DFT results

Mo(CO)6 adsorbed on a full inhibitor layer of diethyl sulfide (bound by Et2S → C2H5S* + C2H5*; 2.6 per nm²), less one molecule per cell, on bare Mo(110) (1.54 nm² cell) was studied in r²SCAN+rVV10 (remark: the adsorbed molecule has taken so much charge that it has all but reacted; the inhibitors move aside, over an unknown barrier; the reference layer relaxed to a lower form), where its shortest distance from the molecule's C to the surface's Mo equals 2.01 Å, its Mo height of the precursor above the pristine layer's top heavy atom equals -1.3 Å and its net charge of the adsorbed molecule by Bader charge analysis equals -3.67 e.